First-principles data

Calculations on the (0001) face of intermetallic Fe3Sn (P63/mmc) (film 8.5 angstroms in thickness) with WC yield a magnetization M of 1.75 μB/atom.
With PBE, we obtain for intermetallic Fe2PtCo (Pmmm) a magnetization M of 1.85 μB/atom.
With PBE, we obtain for the (100) face of CaMnSi (calcium manganese silicide) (P4/nmm) (film 5.9 angstroms in thickness) a magnetization M of 0.71 μB/atom.
With PBEsol, we obtain for the (10-10) face of intermetallic CoFe (R-3m) (film 5.0 angstroms in thickness) a magnetization M of 2.19 μB/atom.
With LDA+U, we obtain for Sr2TiMnO6 (strontium titanium manganese oxide) (P4/mmm) (remark: not the ground state) a magnetization M of 0.30 μB/atom.
With PBE, we obtain for orthorhombic MnP a magnetization M of 0.69 μB/atom. Experimentally, it has a saturation moment per atom of 0.65 μB (single crystal, 0 K).
With PBE, we obtain for RhCo2Pt3 (P4/mmm) a magnetization M of 0.80 μB/atom.
Calculations on intermetallic Co5Cu (Cm) with rSCAN yield a magnetization M of 1.48 μB/atom.